## fluorite CaF<sub>2</sub>(110)/tetragonal BaSrTi<sub>2</sub>O<sub>6</sub>(100) [perovskite (110)] stack
r²SCAN+rVV10 results
work of separation (WoS): 1.16 J/m²
minimum interfacial distance: 2.09 Å
interfacial dipole shift: -1.87 eV

## trigonal IrGe<sub>4</sub>(0001)/antifluorite K<sub>2</sub>S(111) stack
r²SCAN+rVV10 results
remark: this method failed a lab check: work of separation
work of separation (WoS): 0.52 J/m²